Formula  Space group  Case  Functional  Remark  Result
orthorhombic lithium palladium hydride Li₂Pd₂H₃  Cmmm  -  r²SCAN  -  formation energy per atom -0.4 eV/atom
Ba3(PO4)2  R-3m  temperature: 300  Boltzmann equation in PET-MAD, on a structure that the potential relaxed and DFT didn't  -  average κL at 300 K (MLIP, BTE) 1.81 W m⁻¹ K⁻¹; largest eigenvalue of the κl tensor at 300 K (MLIP + BTE) 2.15 W m⁻¹ K⁻¹; smallest eigenvalue of κ_lat (ML potential, phonon BTE, T = 300 K) 1.64 W m⁻¹ K⁻¹; ratio of κL along the most conductive direction to that along the least conductive at 300 K (Boltzmann transport, ML interatomic potential) 1.31; average isotopically pure lattice thermal conductivity at 300 K (BTE, machine-learning potential) 1.82 W m⁻¹ K⁻¹; phonon ⟨Γ/ω⟩ at 300 K (MLIP, BTE) 3.38 %
tetragonal Tl₂GaGe₂Si₂BO₁₂  I4̄  temperature: 100  r²SCAN  -  r2SCAN BTE lattice thermal conductivity along c at 100 K 0.88 W m⁻¹ K⁻¹
cubic CsRbHfMoN₄  P2₁3  temperature: 300  r²SCAN  -  maximum directional lattice thermal conductivity at 300 K from the Boltzmann transport equation with r2SCAN 0.83 W m⁻¹ K⁻¹; directionally averaged lattice thermal conductivity κl at 300 K for a monoisotopic composition (Peierls–Boltzmann equation, r2SCAN) 0.83 W m⁻¹ K⁻¹; four-phonon scattering fraction for heat-carrying modes at 300 K from the Boltzmann transport equation with r2SCAN 30.4 %; phonon mean free path at 50% cumulative lattice thermal conductivity at 300 K (BTE, r2SCAN) 1.2 nm; BTE-calculated LTC along the a axis at 300 K using r2SCAN 0.83 W m⁻¹ K⁻¹; b-axis lattice thermal conductivity at 300 K from the Boltzmann transport equation with r2SCAN 0.83 W m⁻¹ K⁻¹
ScSe2  C2/m  (100) surface  r²SCAN  -  surface energy γ 0.5 J/m2
rhombohedral strontium cadmium oxide SrCd₃O₄  R3̄c  -  HSE  -  formation energy per atom -1.4 eV/atom
orthorhombic Hf₃GeN  Cmcm  spin-orbit: if heavy  the bands' velocities (r2SCAN, with PBEsol's spin-orbit correction)  -  r2SCAN plasma energy including any spin-orbit correction 3.27 eV
Mg2In4Se3S5  Cm  -  HSE  -  calculated band-gap energy 2.1 eV
(101) tetragonal intermetallic Mg₂RuPtIn₂ surface  P4₂/nnm  -  r²SCAN  -  surface energy γ 1.2 J/m2
orthorhombic bismuth manganese gold oxide BiMnAuO₅  Pbam  temperature: 300  r2SCAN+U  -  r2SCAN+U BTE 4ph share of heat-carrying phonon scattering at T = 300 K 7.4 %; phonon mean free path at 50% cumulative lattice thermal conductivity at 300 K (BTE, r2SCAN+U) 20.6 nm
monoclinic gadolinium bismuth oxide Gd₃BiO₃  C2/m  -  r²SCAN  -  formation energy per atom -3.0 eV/atom
DyAlWO6  Pna21  -  r²SCAN  4f moments left out  magnetization M 0.0 μB per atom